Simulation summary

monoclinic Ag₄SF₃ (P2/c) by HSE → theoretical band gap 0.00 eV
tetragonal Tl₂Ac₂Ti₃O₁₀ (I4/mmm) by HSE → theoretical band gap 2.57 eV
AgMn3Cr8S16 (R3m) by HSE → theoretical band gap 0.00 eV
monoclinic Na₃Mn₂UTe₆ (C2/m) by HSE → theoretical band gap 0.40 eV